DFT results

Compound; Symmetry; System; Method; Result
hexagonal Pt3Fe(10-11) slab; #194; 9.7 Å film; DFT-PBEsol; surface energy per unit area 2.13 J/m2
rhombohedral Au3Pt4; #166; -; DFT-PBEsol; density of states within about 0.4 eV of the Fermi energy 0.971 states/eV per atom
monoclinic TiHfSe3Te; #11; vanadium dopant on a Ti site, 1 in 4; r²SCAN+D3(BJ); "spin polarization near EF 38.78 %; net spin magnetization integrated over the cell 1.684 μB; max. atomic spin moment ms 1.728 μB"
211 MAX phase AlTi2C; -; -; PBEsol+DMFT; "maximum long-time d-shell magnetic moment in the paramagnetic phase 0.057 μB; maximum short-time (τ = 0) d-shell moment 1.558 μB; mass enhancement factor 1.133"